Calculated properties

## (K,Ta)-substituted perovskite BaTiO₃ with 2 K_Ba and 2 Ta_Ti in a 8-f.u. cell, one quasirandom supercell, relaxed to zero stress, Cm, pseudocubic axes chosen so that a ≤ b ≤ c
PBEsol on r²SCAN+rVV10 geometries results
remark: not checked against measurements
mean Born effective charge of K along a: 1.19 e
mean Born effective charge of K along b: 1.19 e
mean Born effective charge of K along c: 1.19 e
mean Born effective charge of Ba along a: 2.75 e
mean Born effective charge of Ba along b: 2.75 e
mean Born effective charge of Ba along c: 2.82 e